First-principles data

[LDA] Pd4Ag2Au in Immm (remark: doubtful: it includes the strain energy of another functional's geometry): energy of formation = 0.0 eV/atom
[BLYP] AuCuIn2Bi4 in P3m1 (remark: doubtful: it includes the strain energy of another functional's geometry): energy of formation = 0.1 eV/atom
[OFR2] Y6TaO12 in R-3 (remark: doubtful: it includes the strain energy of another functional's geometry): energy of formation = -3.5 eV/atom
[HSE] Fe4Pt4Ni in I4/mmm (remark: doubtful: it includes the strain energy of another functional's geometry): energy of formation = -0.4 eV/atom
[PET-OMAD-S (machine-learned potential)] Hg2Zn5S4Se3 in R3m: energy of formation = -0.6 eV/atom
[SG4] BaAlGeF in P4/nmm: energy of formation = -1.7 eV/atom
[r2SCAN+D3(BJ)] Hf2Ta2SSe7 in P3m1: energy of formation = -1.2 eV/atom
[BEEF-vdW] TaSn3SSe7 in P3m1: energy of formation = -0.4 eV/atom
[r2SCAN+D3(BJ)-ATM] SrZnSn in P-6m2: energy of formation = -0.6 eV/atom
[LDA] CuAl6Sb2 in P-62m (remark: doubtful: it includes the strain energy of another functional's geometry): energy of formation = 0.1 eV/atom
[HSE] NiCo6Ag in P4/mmm (remark: doubtful: it includes the strain energy of another functional's geometry): energy of formation = 0.1 eV/atom
[GGA-PBEsol] LaPd2GeSb in P4/nmm: energy of formation = -0.9 eV/atom